First-principles data

ωB97M-V/SMD//B3LYP-D4 predicts that the aqueous oxidation of the Si-Si bond of SiH(OH)-SiH2 in the ring SiH(OH)(SiH2)3 (a cluster model of amorphous silicon) by peracetic acid (3 extra explicit H2O, [etchant] = 1 M, multistep oxidation pathway) (remark: this method missed its lab check) has a Gibbs energy of the reactant complex relative to the separated reactants (25 °C) of 18.8 kJ/mol, a Gibbs energy of the intermediate relative to the separated reactants (adduct, 25 °C) of 61.0 kJ/mol, a Gibbs energy of the second transition state relative to the separated reactants (Si-O forms, Si-Si breaks and O-O breaks, 25 °C) of 72.1 kJ/mol and a Gibbs energy of the product complex relative to the separated reactants (25 °C) of -538.0 kJ/mol.
ωB97M-V//r²SCAN+rVV10 gives the reaction O-SiH2(NHtBu)* + NH3 → O-SiH2(NH2)* + tBuNH2 (co-reactant's ligand exchange; following O-H* + SiH2(NHtBu)2 → O-SiH2(NHtBu)* + tBuNH2; the grafted Si is bonded to one O of the surface) on hydroxylated (101) surface of α-cristobalite SiO₂, 4.9 OH nm⁻², all single silanols (cell cross-section 1.63 nm² parallel to the surface) (remark: r2SCAN+rVV10 missed its lab check on barriers; a higher saddle may lie on the way; a lower path may exist) an activation barrier (from the adsorbed state) of 0.93 eV, a transition-state energy (relative to the separated reactants) of 0.32 eV and an overall barrier (largest rise from any state to a later one, desorption included) of 1.04 eV.